Q: What does PBEsol on HSE06 geometries give for Sr on Hf's site in HfO2 in Pca21 (charge -1, spin 1/2, about C1 symmetry, nucleus: Hf with 7 O at 2.02 to 2.27 Å, 4.0 Å from the atom with the most spin) (remark: this charge is never the stable one; the electron may be partly the host's own)?
A: The net unpaired spin inside the atomic Voronoi polyhedron is 0.009 electrons.

Q: What does PBE0-D3(BJ)/SMD//B3LYP-D4 give for wet-etch cleavage of the Si-C bond of SiF<sub>3</sub>-CH<sub>2</sub>Cl by OH⁻ in water (cluster stand-in for an as-deposited or plasma-exposed low-k film) (with 3 extra explicit water molecules and 1 M etchant, via an associative route) (remark: this method missed its lab check; no saddle was found, so a constrained structure stands in for it; in ωB97M-V/SMD it lies below a neighboring minimum, so is no barrier from that side)?
A: The ΔG‡(TS1) vs. separated reactants (Si–O formation + H transfer, 25 °C) is 31.6 kJ mol⁻¹.

Task: estimate the DFT (LDA) result for tetragonal P42/nmc Hf<sub>0.5</sub>Zr<sub>0.5</sub>O<sub>2</sub> with Y and W substituting 6.25% and 3.12% of the cations, respectively (stress-free, Zr<sub>15</sub>Hf<sub>14</sub>Y<sub>2</sub>WO<sub>64</sub> SQS supercell, one configuration) (remark: the same calculation in r2SCAN+rVV10 missed its lab check).
Answer: energy relative to the polar orthorhombic Pca2_1 phase 16.4 meV per formula unit

Q: What does r2SCAN+rVV10//rev-vdW-DF2 give for CH<sub>3</sub>CH<sub>2</sub>OH(ads) → CH<sub>3</sub>CHOH(ads) + H(ads) on acetylacetonate-covered Rh(111) (1.9 ligands/nm²) (1.57 nm² cell, acac: acetylacetonate) (remark: the same calculation in rev-vdW-DF2 missed its lab check on clean surfaces' barriers; any barrier to entering the layer is left out; the slab's lower magnetic state isn't used)?
A: The transition-state energy relative to the gas-phase reactant is -0.24 eV.

Task: estimate the r2SCAN+rVV10 result for the reaction O-H* + ZnEt2 → O-ZnEt* + C2H6 (first ligand exchange) on Si<sub>0.5</sub>Ge<sub>0.5</sub>(100) bearing OH at every dimer Si and H at every dimer Ge, on alternate sides of the dimer row (1.22 nm² supercell) (remark: not checked against measurements; one random arrangement of the alloy).
Answer: E<sub>ads</sub> of the unreacted molecule (negative = bound) -0.83 eV, reaction energy from separated reactants to separated products -1.46 eV, reaction energy ΔE, separated reactants → adsorbed products (before desorption) -1.71 eV and energy cost of desorbing the gaseous product from the surface 0.25 eV

Q: What does optB86b-vdW give for a parallel bilayer of MgCl<sub>2</sub> on SnS<sub>2</sub> midway between AbC AbC and AbC BcA stacking (sites labeled bottom to top, uppercase for anions and lowercase for cations, strained to the same lattice parameter) (remark: not checked against measurements)?
A: The E − E(AbC AbC) is 12.30 meV per unit cell, the vertical distance between the nearest atomic planes of adjacent layers is 3.200 Å and the ΔV (top vacuum − bottom vacuum) is 94.7 mV.

Q: What does rev-vdW-DF2//r2SCAN+rVV10 give for MoF<sub>6</sub>* on bixbyite In<sub>2</sub>O<sub>3</sub>(111) fluorinated with 3.4 bridging F per nm² (molecular adsorbate, areal density 0.56 nm⁻²) (remark: not checked against measurements; at best metastable, as a reacted form is lower in r2SCAN+rVV10; a bond of the surface opens)?
A: The adsorption energy E<sub>ads</sub> (negative = exothermic) is -0.96 eV.

Task: estimate the r2SCAN with semicore states result for a Zn atom (bonded to 4 O at 1.92 to 2.07 Å) in amorphous Ga-Zn oxide (Ga:Zn = 2:1) (defect-free, quenched sample 4) (remark: such values missed their lab check; a learned potential made the glass).
Answer: ⁶⁷Zn NQCC (C_Q) 23.7 MHz

Q: What does rev-vdW-DF2 give for the band of the bend of SiH bonded to three Si (2 modes per cell) beside the reacting site before the step Si2H6(g) → SiH3* + SiH3* (at two bonded surface atoms (bare Si and bare Ge)) on otherwise hydrogen-terminated Si(110) surface (1.3 nm² surface cell)?
A: The harmonic vibrational frequency (intensity-weighted average) is 604 1/cm.

Q: What does DFT-PBEsol give for CoAl in Pm-3m (in shear on (123) along [11-1], other stresses relaxed)?
A: The Cauchy shear stress τ under 21% shear deformation is 16.9 GPa, the Cauchy shear stress τ under 24.5% shear deformation is 17.2 GPa, the Cauchy shear stress τ under 28% shear deformation is 17.1 GPa and the Cauchy shear stress τ under 31.5% shear deformation is 16.1 GPa.

Q: What does LAK on r2SCAN geometries give for the metal atom (of those within 4 Å) whose 1s level changes most at interstitial H (charge +1) in amorphous InGaZnO<sub>4</sub> (remark: such values missed their lab check; a learned potential made the glass; some sites include a lasting rearrangement of the glass)?
A: The arithmetic mean of the unsigned ⁷¹Ga quadrupole couplings C_Q (eQV_zz/h) at 26 such gallium sites is 17.3 MHz, the smallest magnitude of the ⁷¹Ga quadrupole coupling constant C_Q over 26 sites where the metal is Ga is 9.2 MHz, the largest magnitude of the ⁷¹Ga quadrupole coupling constant C_Q over 26 sites where the metal is Ga is 30.7 MHz, the SD (1σ) of absolute ⁷¹Ga C_Q values (26 Ga sites) is 5.2 MHz and the mean ⁷¹Ga NQCC magnitude C_Q, averaged over the 18 sites bonded to 4 O is 17.4 MHz.

Task: estimate the rev-vdW-DF2 result for the band of the Ga-H stretch of GaH bonded to three N (2 modes per cell) at the reacting site before the step H* + H* → H2(g) (at two neighbouring top atoms (Ga-H and Ga-H); with H on three top atoms in four) on H-covered GaN(0001) (1.0 nm² cell).
Answer: average bond length for the stretching mode 1.559 Å